r2SCAN, of the electrons alone predicts that HgHfS3 [C2/m] has a birefringence δ of 0.913 and a refractive index (RI) of 2.824.